The (11-20) surface of La2PdAgGe2 (space group P-6m2) (11.0 Å film) was studied in HISS (remark: doubtful: it includes the strain energy of another functional's geometry), where its surface energy equals 1.25 J/m².
The (010) surface of Ta3NbV (space group C2/m) (4.5 Å film) was studied in PBEsol, where its density of states within about 0.2 eV of the Fermi level equals 1.463 states/eV per atom.
Within HSE06, Pb2 Pd6 Sc1 (space group #189) is found to have a density of states within about 0.4 eV of the Fermi level of 0.229 states/eV per atom.
Within AM05, a neutral Cu-site vacancy in Ca2 Cu2 Mg1 (space group #164) (30-atom cell) is found to have a density of states within about 0.4 eV of the Fermi level of 0.670 states/eV per atom.
Within rMS-RPBEl, a (001)-oriented surface of Sn1 Ta1 (space group #198) (5.4 Å film) (remark: doubtful: it includes the strain energy of another functional's geometry) is found to have a surface energy of 1.29 J/m².
Within PET-OMat-S (machine-learned potential), La2 Ni1 (space group #12) is found to have a volume of 27.7 Å³ per atom.
Within SCAN+rVV10, neutral interstitial Pb in Pb7 S3 Se4 (space group #8) (42-atom cell, from the pure elements) (remark: doubtful: it includes the strain energy of another functional's geometry) is found to have a formation energy of 2.42 eV.
Within PBEsol, Bi2 Cd9 Mg6 Se13 (space group #8) (far pair) (remark: doubtful: the reference from which the result counts may be unsound) is found to have an interaction energy of the pair (negative for attraction) of 0.154 eV.
A 2D form of Mo2 Nb1 Se4 Te2 was studied in N12 (remark: doubtful: the cell's symmetry or starting geometry may have kept it from a lower structure), where its density of states within about 0.4 eV of the Fermi level equals 0.489 states/eV per atom.
Within HSE06, a (110)-oriented surface of K1 Se3 Tl1 (space group #36) (12.0 Å film) is found to have a calculated smallest direct gap of 1.731 eV.
Within HSE06, Br replacing I (site 4 of 5) in Cs2 Hg3 I8 (space group #1) (1 in 16) is found to have a calculated widest gap near the Fermi level of 2.823 eV and a calculated gap between filled and empty levels of 2.823 eV.
Pt1 S4 Se2 Sn2 (space group #8) was studied in LDA (remark: doubtful), where its hole mass (harmonic mean over directions) equals 0.585 m_e.